trigonal MoS4V (space group P-3m1, trigonal), under uniaxial strain of +1% in the [1-100] direction, other dimensions fixed; PBE; magnetization M: 0.1 μ_B/atom
rhombohedral Ge2TaV (space group R-3m, rhombohedral); optB88-vdW; magnetization M: 0.2 μ_B/atom
MnSnN2 (space group P3m1), -1.5% biaxial strain in the (0001) plane; LDA; magnetization M: 0.5 μ_B/atom
monoclinic CoPd (space group C2/m, monoclinic); r²SCAN; magnetization M: 1.2 μ_B/atom [experiment: CoPd (phase not stated): saturation moment per atom 1.16 μB]